Computed values

compound	system	functional	remark	result
gaseous ZrCl3(hmds)	name: (bis(trimethylsilyl)amido)trichlorozirconium	binary-encounter-Bethe (BEB) theory on G0W0 levels//ωB97X-D3(BJ)	not checked against measurements	total ionisation cross section σ_ion for 10 eV electrons 0.0239 Å²; total ionisation cross section σ_ion for 12 eV electrons 0.793 Å²; total ionisation cross section σ_ion for 15 eV electrons 5.63 Å²; total ionisation cross section σ_ion for 20 eV electrons 16.0 Å²; total ionisation cross section σ_ion for 30 eV electrons 29.9 Å²; total ionisation cross section σ_ion for 50 eV electrons 40.4 Å²
gaseous Sn(NH2)2	name: diamidotin	binary-encounter-Bethe (BEB) theory on Hartree-Fock orbitals with an ωB97M-V threshold	not checked against measurements	total ionisation cross section σ_ion for 10 eV electrons 0.366 Å²; total ionisation cross section σ_ion for 12 eV electrons 1.25 Å²
gaseous Te(OEt)2	name: diethoxotellurium	binary-encounter-Bethe (BEB) theory on G0W0 levels//ωB97X-D3(BJ)	not checked against measurements	total ionisation cross section σ_ion for 10 eV electrons 0.568 Å²; total ionisation cross section σ_ion for 12 eV electrons 1.43 Å²; total ionisation cross section σ_ion for 15 eV electrons 3.53 Å²; total ionisation cross section σ_ion for 20 eV electrons 7.95 Å²; total ionisation cross section σ_ion for 30 eV electrons 14.3 Å²; total ionisation cross section σ_ion for 50 eV electrons 19.5 Å²
gaseous Se(tBu)Cl	name: (tert-butyl)chloroselenium	binary-encounter-Bethe (BEB) theory on G0W0 levels//ωB97X-D3(BJ)	not checked against measurements	total ionisation cross section σ_ion for 10 eV electrons 0.345 Å²; total ionisation cross section σ_ion for 12 eV electrons 1.02 Å²; total ionisation cross section σ_ion for 15 eV electrons 3.26 Å²; total ionisation cross section σ_ion for 20 eV electrons 7.83 Å²; total ionisation cross section σ_ion for 30 eV electrons 14.1 Å²; total ionisation cross section σ_ion for 50 eV electrons 18.9 Å²
gaseous GeMe3(NHtBu)	name: (tert-butylamino)trimethylgermane	binary-encounter-Bethe (BEB) theory on G0W0 levels//ωB97X-D3(BJ)	not checked against measurements	total ionisation cross section σ_ion for 10 eV electrons 0.270 Å²; total ionisation cross section σ_ion for 12 eV electrons 1.04 Å²; total ionisation cross section σ_ion for 15 eV electrons 3.79 Å²; total ionisation cross section σ_ion for 20 eV electrons 10.4 Å²; total ionisation cross section σ_ion for 30 eV electrons 19.6 Å²; total ionisation cross section σ_ion for 50 eV electrons 26.7 Å²
gaseous Mg(OH)(dmap)	name: (1-dimethylamino-2-propoxo)(hydroxo)magnesium	binary-encounter-Bethe (BEB) theory on Hartree-Fock orbitals with an ωB97M-V threshold	not checked against measurements	total ionisation cross section σ_ion for 10 eV electrons 0.163 Å²; total ionisation cross section σ_ion for 12 eV electrons 0.605 Å²; total ionisation cross section σ_ion for 15 eV electrons 2.11 Å²; total ionisation cross section σ_ion for 20 eV electrons 6.13 Å²; total ionisation cross section σ_ion for 30 eV electrons 12.7 Å²; total ionisation cross section σ_ion for 50 eV electrons 18.5 Å²
gaseous GeClBr2	name: dibromochlorogermyl radical	binary-encounter-Bethe (BEB) theory on G0W0 levels//ωB97X-D3(BJ)	not checked against measurements	total ionisation cross section σ_ion for 10 eV electrons 0.0578 Å²; total ionisation cross section σ_ion for 12 eV electrons 0.590 Å²; total ionisation cross section σ_ion for 15 eV electrons 3.09 Å²; total ionisation cross section σ_ion for 20 eV electrons 7.06 Å²; total ionisation cross section σ_ion for 30 eV electrons 11.9 Å²; total ionisation cross section σ_ion for 50 eV electrons 15.0 Å²
gaseous Ge(OH)(dmap)	name: (1-dimethylamino-2-propoxo)(hydroxo)germanium	binary-encounter-Bethe (BEB) theory on G0W0 levels//ωB97X-D3(BJ)	not checked against measurements	total ionisation cross section σ_ion for 10 eV electrons 0.358 Å²; total ionisation cross section σ_ion for 12 eV electrons 1.28 Å²; total ionisation cross section σ_ion for 15 eV electrons 3.51 Å²; total ionisation cross section σ_ion for 20 eV electrons 8.61 Å²; total ionisation cross section σ_ion for 30 eV electrons 16.2 Å²; total ionisation cross section σ_ion for 50 eV electrons 22.6 Å²
gaseous Ni(CO)2(PF3)	name: dicarbonyl(trifluorophosphine)nickel	binary-encounter-Bethe (BEB) theory on G0W0 levels//ωB97X-D3(BJ)	not checked against measurements	total ionisation cross section σ_ion for 10 eV electrons 0.311 Å²; total ionisation cross section σ_ion for 12 eV electrons 0.797 Å²; total ionisation cross section σ_ion for 15 eV electrons 1.52 Å²; total ionisation cross section σ_ion for 20 eV electrons 3.65 Å²; total ionisation cross section σ_ion for 30 eV electrons 8.28 Å²; total ionisation cross section σ_ion for 50 eV electrons 13.1 Å²
gaseous ZnEt(OiPr)	name: ethyl(isopropoxo)zinc	binary-encounter-Bethe (BEB) theory on Hartree-Fock orbitals with an ωB97M-V threshold	not checked against measurements	total ionisation cross section σ_ion for 10 eV electrons 0.0913 Å²